Titanium atoms randomly occupying silicon lattice sites in titanium disilicide (space group Cmcm) (12.1 per 100 lattice sites, or 18% of the Si sites) was studied in GGA-PBEsol (remark: a cell changed shape, which a film might not allow), where its minimum interatomic distance r$_{min}$ for Ti-Ti pairs equals 2.54 angstrom, its minimum Ti–Si nearest-neighbor distance equals 2.40 angstrom and its minimum interatomic distance r$_{min}$ for Si-Si pairs equals 2.33 angstrom. Within GGA-PBEsol, randomly located titanium vacancy defects (V_Ti) in titanium aluminide (space group P4/mmm) (11.8 per 100 lattice sites, or 24% of the Ti sites) (remark: the lattice partly rebuilt itself on relaxing; a cell changed shape, which a film might not allow; not fully relaxed) is found to have a minimum interatomic distance r$_{min}$ for Ti-Ti pairs of 2.54 angstrom, a minimum Ti–Al nearest-neighbor distance of 2.48 angstrom and a minimum interatomic distance r$_{min}$ for Al-Al pairs of 2.62 angstrom. Within GGA-PBEsol, randomly located aluminum vacancy defects (V_Al) in titanium trialuminide (space group I4/mmm) (D022 structure, 12.0 per 100 lattice sites, or 16% of the Al sites) (remark: the lattice partly rebuilt itself on relaxing; a cell changed shape, which a film might not allow; not fully relaxed) is found to have a minimum interatomic distance r$_{min}$ for Ti-Ti pairs of 2.54 angstrom, a minimum Ti–Al nearest-neighbor distance of 2.54 angstrom and a minimum interatomic distance r$_{min}$ for Al-Al pairs of 2.46 angstrom. Within GGA-PBEsol, aluminum atoms randomly occupying titanium lattice sites in Al-Ti compound Al$_{2}$Ti (space group Cmmm) (6.2 per 100 lattice sites, or 19% of the Ti sites) is found to have a minimum interatomic distance r$_{min}$ for Ti-Ti pairs of 2.92 angstrom, a minimum Ti–Al nearest-neighbor distance of 2.67 angstrom and a minimum interatomic distance r$_{min}$ for Al-Al pairs of 2.67 angstrom. Randomly placed Si atoms on Ti sites in TiSi (space group Pnma) (6.2 per 100 lattice sites, or 12% of the Ti sites) was studied in GGA-PBEsol (remark: many defects may have changed form on relaxing), where its minimum interatomic distance r$_{min}$ for Ti-Ti pairs equals 3.03 angstrom, its minimum Ti–Si nearest-neighbor distance equals 2.46 angstrom and its minimum interatomic distance r$_{min}$ for Si-Si pairs equals 2.26 angstrom.